Q: What does r2SCAN meta-GGA give for H_i at a pure-edge threading dislocation with b = 1/3⟨11-20⟩ in carborundum (P6_3mc) (polytype 4H, 1/3⟨11-20⟩(1-100) slip system, ξ = [0001], minimum-energy core among those found, linear defect density of 1 per 10.1 Å)?
A: The H nearest-neighbour distance at the dislocation core (q = -1) is 1.1 Å, the Loewdin partial charge of the hydrogen atom at the dislocation core, for overall defect charge -1 is 0.19 e, the distance of the lowest-energy site from the dislocation core centre, charge state -1 is 0.4 Å and the excess Voronoi volume of its most stable site in the clean dislocation core, for charge state -1 is 21.1 %.

Task: estimate the transition-state theory on HSE06-D3(BJ)//r²SCAN+rVV10 result for the reaction O-H* + MoO2Br2 → O-MoO2Br* + HBr on methylated a-SiO2 (SiOCH model) with 2.8 Si-CH3 and 1.4 OH per nm² (surface cell area 1.45 nm², p = 10 Pa) (remark: not checked against measurements; one patch of a glass that a learned potential made; the slab may have a lower form).
Answer: Arrhenius activation energy for product desorption into the gas phase at 250 °C 0.30 eV and log10 of the rate coefficient for desorption of the gaseous product in s⁻¹ at 250 °C 11.7

Task: estimate the r²SCAN+rVV10 result for a coherent epitaxial Au film on Ru(0001) (remark: this method missed its lab check on wetting).
Answer: per-atom energy of deposited monolayer 1 relative to the unstrained bulk metal (negative if the film wets the substrate) -0.41 eV, energy change per atom on transferring metal from its unstrained bulk to monolayer 2 0.02 eV, energy change per atom on transferring metal from its unstrained bulk to monolayer 3 0.13 eV, energy per unit area to cover the bare substrate with one monolayer taken from the bulk metal -1.05 J/m2, per-atom atomization energy of the first adsorbed monolayer, to free atoms and the bare substrate 4.23 eV and E_buried − E_overlayer per film atom, for the first monolayer under the top substrate layer 1.41 eV

Task: estimate the rev-vdW-DF2 result for the surface step CH3CC* + O* → CH2CC* + OH* on the (0001) face of cobalt (remark: not checked against measurements).
Answer: energy of reaction with all species adsorbed separately 0.56 eV

Q: What does rev-vdW-DF2//r²SCAN+rVV10 give for the etch step *TaCl3 + *Cl → TaCl4(g) (the Ta is an adatom, and takes Cl from the terrace) on Ta(110) with a terrace Cl density of 3.3 per nm² (periodic surface cell, 1.23 nm² in area) (remark: not checked against measurements; the open-shell product is less sure)?
A: The E_rxn to the isolated products is 4.90 eV and the desorption energy of the gaseous product relative to its most stable adsorbed state found is 4.55 eV.

Q: What does HSE06 on r²SCAN geometries give for a Zn atom (bonded to 4 O; 3.03 Å from the defect) at an O vacancy holding two H (charge +2; as one H on metal and a hydroxyl; the missing O was bonded to 3 In and 1 Zn; nearest metals In at 2.0 Å, In at 2.3 Å, In at 2.4 Å, Zn at 2.4 Å and Zn at 3.0 Å) in amorphous-phase InGaZnO4 (remark: such values missed their lab check; a learned potential made the glass)?
A: The ⁶⁷Zn quadrupole coupling C_Q (eQV_zz/h) is -15.8 MHz.

Q: What does LAK on r²SCAN geometries give for an O atom (bonded to 2 In and 1 Zn; to 3 In and 1 Zn without the defect; 3.57 Å from the defect) at interstitial H (charge -1; as a hydroxyl; nearest metals In at 2.6 Å, Zn at 2.7 Å, In at 2.7 Å, In at 2.7 Å and In at 2.8 Å) in non-crystalline In–Ga–Zn oxide with [In]:[Ga]:[Zn] = 2:1:2 (remark: such values missed their lab check; a learned potential made the glass; it may ionize in a larger cell; metals trap two of the electrons, and in HSE06 such forms are almost never as stable as charge +1; includes a lasting rearrangement of the glass; the sign means little, as η is near 1)?
A: The C_Q(¹⁷O) is 2.24 MHz.

Q: What does r²SCAN+rVV10//rev-vdW-DF2 give for CHC adsorbed on the Ru(0001) surface precovered with 3.9 × 10^14 CN/cm² (slab area 1.02 × 10⁻¹⁴ cm² per cell) (remark: the same calculation in rev-vdW-DF2 missed its lab check on clean surfaces)?
A: The formation energy relative to CH4(g) and H2(g) is 2.61 eV and the adsorption energy relative to that on the clean surface (positive = destabilized) is 0.62 eV.